With transition-state theory on HSE06-D3(BJ)//r2SCAN+rVV10, we obtain for the reaction N-H* + MoCl5 → N-MoCl4* + HCl at a full inhibitor layer of butylamine (bound by BuNH2 → C4H11N*; 1.7 per nm²), less one molecule per cell, on amorphous Si3N4 with 4.3×10¹⁴ cm⁻² NH2 and 4.3×10¹⁴ cm⁻² NH (cell footprint 1.16 nm², gas pressure set to 10 Pa) (remark: not checked against measurements; an unconfirmed saddle; its edge-sharing tetrahedra may be unusually reactive; one patch of a glass that a learned potential made; the slab has a lower form; with estimated vibrations) an Arrhenius activation energy for reaction from the adsorbed state (400 °C) of 0.28 eV, a log10 of the rate constant from the adsorbed state in s⁻¹ at 400 °C of 11.1 and a log10 of the reaction probability per impingement at T = 400 °C of 0.0.